Simulation summary

According to r2SCAN molecular dynamics, the recoil ejection of SiCl from the surface of Si$_{0.5}$Ge$_{0.5}$(100)-(2×1) with one H per dimer atom and 6.5 Cl per nm² substituted for H (COM kick to SiCl along the outward normal, 3 Si-Ge bonds to slab, group's Si at depth 2.03 Å from topmost atom, A$_{cell}$ = 1.22 nm², T = 0 K) (remark: not checked against measurements) has an estimated kinetic energy of outward center-of-mass motion of escaped SiCl for a recoil of 7.543 eV of 0.24 eV and an estimated kinetic energy of outward center-of-mass motion of escaped SiCl for a recoil of 8.157 eV of 1.07 eV.

According to r2SCAN+rVV10, the reaction As-As + HCl → As-Cl + H-As of one molecule with one As-As bond in As$_2$Se$_3$ glass (at one typical 2.52 Å bond, attacked As bonded to 2 Se and 1 As, leaving As bonded to 2 Se and 1 As at 93° and 106° to the bond) (remark: not checked against measurements; a learned potential made the glass) has an initial-state energy (molecule next to the bond) referenced to the free gas and the bare glass of -0.26 eV.